The reaction O-H* + HfCp(NMe2)3 → O-Hf(C5H5)(NMe2)2* + HNMe2 (HfCp(NMe2)3 = (cyclopentadienyl)tris(dimethylamido)hafnium) at a full inhibitor layer of butylphosphonic acid (bound by BuPO3H2 + OH* → PC4H10O3* + H2O; 3.4 per nm²), less one molecule per cell, on a-SiO2 with an OH site density of 4.1 sites/nm² (at a gas pressure of 10 Pa, in a 1.45 nm² simulation cell) was studied in transition-state theory on ωB97M-V//r²SCAN+rVV10 (remark: not checked against measurements; a spectator ligand has slipped on or left its metal; one patch of a glass that a learned potential made; the slab has a lower form; with estimated vibrations), where its decadic logarithm of the rate coefficient in s⁻¹ for reaction out of the adsorbed state at 250 °C equals -1.5. Within r²SCAN-D4//ωB97X-D3(BJ), the gas-phase abstraction pathway from NbBr5 + H to NbBr4 + HBr (remark: the same calculation in ωB97M-V missed its lab check on transition metals' reaction enthalpies) is found to have an enthalpy of reaction at 298 K of -132.4 kJ mol⁻¹.